First-principles data

PBEsol+D3(BJ) run on SrCaSnO4 in Pmc21 finished: energy of mixing from Ca2SnO4 and Sr2SnO4 in the Pbam structure = 9.266 meV/atom
DFT-PBEsol run on GdTeSe2O in P4/nmm, at the lattice parameters of LaTeSe2O (remark: without LO-TO splitting) finished: highest zone-center phonon = 424 cm⁻¹
DFT-PBEsol run on PdNi2Ga in P4/mmm, +0.8% (110) biaxial strain finished: magnetic moment = 0.18 μB per atom
SevenNet-0 (machine-learned potential) run on MgFeGa in I4mm (remark: not the ground state) finished: formation energy = -0.01 eV per atom
DFT-PBEsol run on ordered Mg0.4Cd0.4Hg0.2Te in R3m, -1.2% (0001) biaxial strain finished: volume = 33.4 Å³ per atom
DFT-PBEsol run on HfTi2N2 in Immm, at a pressure of 2.5 GPa finished: density of states within about 0.2 eV of the Fermi level = 0.385 states/eV per atom
DFT-r2SCAN run on HfGaAl in P4/nmm finished: calculated band gap = 0.00 eV
GW (G0W0@r2SCAN) run on Pb3SnS4 in R-3m, at a pressure of 2 GPa finished: calculated band gap = 0.39 eV